Crystal & Symmetry & Theory & Result \\
\hline
monoclinic Ca$_{8}$PtIn$_{2}$ & No. 12 & r²SCAN & average QTAIM atomic volume of Ca 18.6 Å3; average QTAIM atomic volume of Pt 64.6 Å3; average QTAIM atomic volume of In 66.7 Å3 \\
tetragonal K$_{4}$InBr$_{4}$Cl & No. 87 & r2SCAN+rVV10 & formation energy per atom -1.77 eV/atom \\